Calculated properties

formula & symmetry & functional & result & experiment \\
\hline
indium(III) phosphide (InP) & No. 136 & r2SCAN & band gap E$_{g}$ neglecting spin-orbit coupling (r2SCAN) 1.23 eV & InP (phase not stated): band gap 1.34 eV (ion-implanted) \\
Sc$_{2}$Rh$_{5}$InB$_{2}$ & No. 127 & r2SCAN & absolute value of the nuclear quadrupole coupling constant of indium 151 MHz; position of the highest-frequency peak in the indium NQR spectrum 25.2 MHz; principal EFG component V$_{zz}$ at the B site -0.43 ×10²¹ V/m²; electric field gradient asymmetry η at the boron nucleus 0.94; absolute value of the nuclear quadrupole coupling constant of boron 0.423 MHz; position of the highest-frequency peak in the boron NQR spectrum 0.240 MHz & - \\